Computed values

At the AM05 level, Cd<sub>2</sub>WVN<sub>4</sub> [P-6m2, no. 187] (at the lattice parameters of Cd<sub>2</sub>WMoN<sub>4</sub>) shows an electronic density of states near the Fermi level (within about 0.2 eV) of 0.334 states/eV per atom, a spin polarisation of the electronic states near the Fermi level of -47.36 % and a largest atomic spin magnetic moment of 0.422 μ_B.
At the DFT (LDA) level, RuPt [P4/mmm, no. 123] (+2.25% [001]/[100] shear strain) shows an electronic density of states near the Fermi level (within about 0.2 eV) of 1.301 states/eV per atom, an average v<sub>F</sub> of 4.959 10⁵ m/s, an E<sub>strained</sub> − E<sub>unstrained</sub> of 5.023 meV atom⁻¹ and a τ<sub>shear</sub> of 5.057 GPa.
According to WC, Zr<sub>2</sub>IrRu<sub>3</sub> [R-3m, no. 166] (under biaxial strain of +1.5% in the (0001) plane, other dimensions fixed) (remark: doubtful: the average over energy may be far from the value at the Fermi level itself, and can even change the other way) has an electronic density of states near the Fermi level (within about 0.2 eV) of 1.191 states/eV per atom.
According to SCAN+rVV10, EuAgGa<sub>3</sub> [I4mm, no. 107] (remark: not the ground state) has an electronic density of states near the Fermi level (within about 0.2 eV) of 0.957 states/eV per atom, a spin polarisation of the electronic states near the Fermi level of 66.69 % and a largest atomic spin magnetic moment of 6.568 μ_B.
According to vdW-DF3-opt1, LaCuAuGa<sub>2</sub> [I-4m2, no. 119] has an electronic density of states near the Fermi level (within about 0.2 eV) of 0.573 states/eV per atom.
At the SCAN level, C15 NbCr2 [Fd-3m] (at 1.5 GPa) shows an electronic density of states near the Fermi level (within about 0.2 eV) of 1.043 states/eV per atom.
At the DFT-r2SCAN level, Zr4CoNiGe2Si2 [Cm] shows an electronic density of states near the Fermi level (within about 0.2 eV) of 0.536 states/eV per atom.
At the DFT-PBEsol level, CaAuGa6 [P4/mmm] (at 20 GPa) shows an electronic density of states near the Fermi level (within about 0.2 eV) of 0.133 states/eV per atom.
At the DFT-r2SCAN level, PdGe<sub>3</sub> [Pmmn, no. 59] (remark: doubtful) shows an electronic density of states near the Fermi level (within about 0.2 eV) of 0.360 states/eV per atom.
According to DFT-PBEsol, PdAu<sub>4</sub> [Immm, no. 71] has an electronic density of states near the Fermi level (within about 0.2 eV) of 0.355 states/eV per atom.
According to DFT-HSE06, TiPdSi [P4/nmm, no. 129] has an electronic density of states near the Fermi level (within about 0.2 eV) of 0.534 states/eV per atom.
At the DFT-r2SCAN level, LaPtPO [P4/nmm, no. 129] shows an electronic density of states near the Fermi level (within about 0.2 eV) of 0.307 states/eV per atom.
According to DFT-PBEsol, Zr<sub>2</sub>Ta<sub>2</sub>C<sub>3</sub> [C2/m, no. 12] has an electronic density of states near the Fermi level (within about 0.2 eV) of 0.303 states/eV per atom, a Hill-averaged shear modulus G<sub>H</sub> of 137.2 GPa, a Hill-averaged Young's modulus of 343.4 GPa, an isotropic Poisson ratio (VRH) of 0.252, a polycrystalline longitudinal sound velocity of 6.299 km/s and a transverse sound velocity v<sub>t</sub> of the polycrystalline aggregate of 3.629 km/s.
According to DFT-HSE06, Ni<sub>7</sub>Sn [P-6m2, no. 187] has an electronic density of states near the Fermi level (within about 0.2 eV) of 0.292 states/eV per atom, a spin polarisation of the electronic states near the Fermi level of -15.13 % and a largest atomic spin magnetic moment of 0.965 μ_B.
According to DFT-r2SCAN, Nb<sub>2</sub>Mo<sub>2</sub>CN<sub>3</sub> [P3m1, no. 156] (-2.4% axial strain in the [0001] direction) has an electronic density of states near the Fermi level (within about 0.2 eV) of 0.403 states/eV per atom, an E<sub>strained</sub> − E<sub>unstrained</sub> of 11.41 meV atom⁻¹ and an applied uniaxial stress (σ > 0 for tension) of -14.26 GPa.
According to DFT-HSE06, FeCo<sub>2</sub>Ir<sub>2</sub>ZnGa<sub>2</sub> [P4mm, no. 99] has an electronic density of states near the Fermi level (within about 0.2 eV) of 0.298 states/eV per atom, a spin polarisation of the electronic states near the Fermi level of -33.98 % and a largest atomic spin magnetic moment of 3.431 μ_B.
According to DFT-PBEsol, NbMoRuCo<sub>3</sub> [R3m, no. 160] has an electronic density of states near the Fermi level (within about 0.2 eV) of 1.590 states/eV per atom, a spin polarisation of the electronic states near the Fermi level of -5.38 % and a largest atomic spin magnetic moment of 0.292 μ_B.
At the LAK level, La<sub>3</sub>RhPd<sub>2</sub>Ga<sub>3</sub> [P-62m, no. 189] shows an electronic density of states near the Fermi level (within about 0.2 eV) of 0.518 states/eV per atom.
At the DFT-r2SCAN level, Al<sub>3</sub>Mo<sub>2</sub>Cu [P4/mmm, no. 123] ((001) plane strained biaxially by -1%) shows an electronic density of states near the Fermi level (within about 0.2 eV) of 0.495 states/eV per atom, an E<sub>strained</sub> − E<sub>unstrained</sub> of 2.197 meV atom⁻¹ and a half-trace of the in-plane stress tensor (compression negative) of -2.563 GPa.
According to DFT-HSE06, NbAl<sub>6</sub> [C2/m, no. 12] (+1.6% [001] uniaxial strain, lateral dimensions fixed) has an electronic density of states near the Fermi level (within about 0.2 eV) of 0.309 states/eV per atom, an E<sub>strained</sub> − E<sub>unstrained</sub> of 2.536 meV atom⁻¹ and an applied uniaxial stress (σ > 0 for tension) of 3.187 GPa.
According to MS-PBEl, Sc<sub>3</sub>Ir<sub>2</sub>Ag<sub>3</sub> [P-62m, no. 189] has an electronic density of states near the Fermi level (within about 0.2 eV) of 0.436 states/eV per atom.
At the DFT-r2SCAN level, Ca<sub>2</sub>MnBiO<sub>6</sub> [C2/m, no. 12] (-0.8% axial strain in the [010] direction) shows an electronic density of states near the Fermi level (within about 0.2 eV) of 0.187 states/eV per atom, a spin polarisation of the electronic states near the Fermi level of 4.48 %, a largest atomic spin magnetic moment of 2.926 μ_B, an E<sub>strained</sub> − E<sub>unstrained</sub> of 0.552 meV atom⁻¹ and an applied uniaxial stress (σ > 0 for tension) of -1.555 GPa.
According to rSCAN, RuZrNbN<sub>2</sub> [R3m, no. 160] (-3% axial strain in the [0001] direction) has an electronic density of states near the Fermi level (within about 0.2 eV) of 0.611 states/eV per atom.
According to r²SCAN+rVV10, V<sub>3</sub>Cr<sub>2</sub>Al [P4/mmm, no. 123] has an electronic density of states near the Fermi level (within about 0.2 eV) of 0.695 states/eV per atom.
At the DFT-r2SCAN level, HfZrMn<sub>4</sub> [F-43m, no. 216] (↑↑ spin arrangement) shows an electronic density of states near the Fermi level (within about 0.2 eV) of 0.923 states/eV per atom, a spin polarisation of the electronic states near the Fermi level of 57.34 % and a largest atomic spin magnetic moment of 1.690 μ_B.
According to BLYP, Ba2Al2P2O [I4/mmm] has an electronic density of states near the Fermi level (within about 0.2 eV) of 0.322 states/eV per atom.
According to rVV10, monoclinic Hf2ReS3Se3 [Cm, monoclinic] (ε_biax = +0.5% in the (001) plane) has an electronic density of states near the Fermi level (within about 0.2 eV) of 0.241 states/eV per atom, an E<sub>strained</sub> − E<sub>unstrained</sub> of 0.317 meV atom⁻¹ and a half-trace of the in-plane stress tensor (compression negative) of 0.475 GPa.
At the MS0 level, Mn2Ru4SiGe [P4/mmm] shows an electronic density of states near the Fermi level (within about 0.2 eV) of 0.519 states/eV per atom, a spin polarisation of the electronic states near the Fermi level of 95.27 % and a largest atomic spin magnetic moment of 3.281 μ_B.
According to DFT-r2SCAN, Z-phase TaCrN has an electronic density of states near the Fermi level (within about 0.2 eV) of 0.350 states/eV per atom, a Hill-averaged shear modulus G<sub>H</sub> of 187.3 GPa, a Hill-averaged Young's modulus of 470.2 GPa, a single-crystal elastic constant C11 of 630.5 GPa, a single-crystal elastic constant C12 of 258.8 GPa and a single-crystal elastic constant C13 of 156.0 GPa.
At the r²SCAN+SOC level, LuZr4In [Cmmm] shows an electronic density of states near the Fermi level (within about 0.2 eV) of 1.014 states/eV per atom.
According to DFT-HSE06, Ca<sub>3</sub>CdO [Pm-3m, no. 221] has an electronic density of states near the Fermi level (within about 0.2 eV) of 0.426 states/eV per atom.
At the DFT-r2SCAN level, SrCrPO<sub>2</sub> [P4/mmm, no. 123] (under 4 GPa) shows an electronic density of states near the Fermi level (within about 0.2 eV) of 0.621 states/eV per atom.